Computed values

| compound | space group | system | theory | result | lab value |
|---|---|---|---|---|---|
| GaRhTi$_{6}$ | Pm$\bar{3}$, #200 | point defect V$_{Ga}$ (q = 0), Ga-rich | r2SCAN | E$_{f}$ 4.10 eV | - |
| GaPtTa | F$\bar{4}$3m, #216 | point defect V$_{Pt}$ (q = 0), Pt-rich | r2SCAN | E$_{f}$ 4.74 eV | - |
| molybdic oxide | P6$_{3}$/m, #176 | - | r2SCAN+U | theoretical density 3.89 g cm⁻³ | MoO3 (orthorhombic, Pnma): density = 4.692 g/cm³ |
| Cu$_{2}$Te$_{3}$(1 1 3) surface | C2/m, #12 | - | rev-vdW-DF2 | γ$_{surf}$ 0.40 J m-2 | - |